- SiW (space group P4/nmm): optB88-vdW average DOS within approximately ±0.2 eV of the Fermi level 0.246 states/eV per atom, average vF 4.641 10⁵ m/s
- tetragonal Au1 Ti1 Zr2 (space group P4/mmm), (100) biaxial strain, ε = +0.8%: HSE06 hybrid DFT lowest optical phonon frequency at Γ (imaginary shown as negative) 88.04 cm-1